First-principles data

boron-hydrogen glass (70 at.% B and 30 at.% H, density 2.133 g/cm³)
functional: r2SCAN+rVV10
remark: a learned potential made the glass; the glass is under strong stress; the alloy has partly unmixed
harmonic heat capacity at 100 K: 0.156 J g⁻¹ K⁻¹
harmonic heat capacity at 150 K: 0.371 J g⁻¹ K⁻¹
harmonic heat capacity at 200 K: 0.641 J g⁻¹ K⁻¹
harmonic heat capacity at 250 K: 0.927 J g⁻¹ K⁻¹
harmonic heat capacity at 300 K: 1.20 J g⁻¹ K⁻¹
harmonic heat capacity at 400 K: 1.64 J g⁻¹ K⁻¹

amorphous Hf65Pb25Si10 oxide
functional: r2SCAN+rVV10
remark: a learned potential made the glass
harmonic heat capacity at 500 K: 0.309 J g⁻¹ K⁻¹
harmonic heat capacity at 600 K: 0.319 J g⁻¹ K⁻¹

Si–C–H glass (8 at.% Si, 66 at.% C and 26 at.% H, density 2.274 g/cm³)
functional: r2SCAN+rVV10
remark: a learned potential made the glass
harmonic heat capacity at 500 K: 1.36 J g⁻¹ K⁻¹
harmonic heat capacity at 600 K: 1.54 J g⁻¹ K⁻¹

glassy Fe0.69Ga0.19P0.12
functional: r2SCAN meta-GGA
remark: a learned potential made the glass; some cells are partly ordered
harmonic heat capacity at 500 K: 0.436 J g⁻¹ K⁻¹
harmonic heat capacity at 600 K: 0.440 J g⁻¹ K⁻¹

amorphous Hf75Lu25 oxide
functional: r2SCAN+rVV10
remark: a learned potential made the glass
harmonic heat capacity at 500 K: 0.311 J g⁻¹ K⁻¹
harmonic heat capacity at 600 K: 0.320 J g⁻¹ K⁻¹

glassy Ni0.575Nb0.425
functional: r2SCAN meta-GGA
remark: a learned potential made the glass
harmonic heat capacity at 500 K: 0.333 J g⁻¹ K⁻¹
harmonic heat capacity at 600 K: 0.335 J g⁻¹ K⁻¹

Sn0.13Se0.87 glass
functional: r2SCAN+rVV10
remark: a learned potential made the glass
harmonic heat capacity at 100 K: 0.217 J g⁻¹ K⁻¹
harmonic heat capacity at 150 K: 0.252 J g⁻¹ K⁻¹
harmonic heat capacity at 200 K: 0.269 J g⁻¹ K⁻¹
harmonic heat capacity at 250 K: 0.278 J g⁻¹ K⁻¹
harmonic heat capacity at 300 K: 0.283 J g⁻¹ K⁻¹
harmonic heat capacity at 400 K: 0.289 J g⁻¹ K⁻¹

B–N–H glass (61 at.% B, 8 at.% N and 31 at.% H, density 1.175 g/cm³)
functional: r2SCAN+rVV10
remark: a learned potential made the glass
harmonic heat capacity at 100 K: 0.262 J g⁻¹ K⁻¹
harmonic heat capacity at 150 K: 0.482 J g⁻¹ K⁻¹
harmonic heat capacity at 200 K: 0.750 J g⁻¹ K⁻¹
harmonic heat capacity at 250 K: 1.03 J g⁻¹ K⁻¹
harmonic heat capacity at 300 K: 1.29 J g⁻¹ K⁻¹
harmonic heat capacity at 400 K: 1.70 J g⁻¹ K⁻¹

Ga0.36In0.32Zn0.32O1.34 glass
functional: r2SCAN+rVV10
remark: a learned potential made the glass
harmonic heat capacity at 500 K: 0.506 J g⁻¹ K⁻¹
harmonic heat capacity at 600 K: 0.521 J g⁻¹ K⁻¹

glassy Fe0.85B0.15
functional: r2SCAN meta-GGA
remark: a learned potential made the glass
harmonic heat capacity at 500 K: 0.484 J g⁻¹ K⁻¹
harmonic heat capacity at 600 K: 0.492 J g⁻¹ K⁻¹

Zr0.55Si0.37La0.08O1.96 glass
functional: r2SCAN+rVV10
remark: a learned potential made the glass
harmonic heat capacity at 500 K: 0.614 J g⁻¹ K⁻¹
harmonic heat capacity at 600 K: 0.641 J g⁻¹ K⁻¹

glassy Fe0.67W0.12B0.21
functional: r2SCAN meta-GGA
remark: a learned potential made the glass
harmonic heat capacity at 500 K: 0.377 J g⁻¹ K⁻¹
harmonic heat capacity at 600 K: 0.383 J g⁻¹ K⁻¹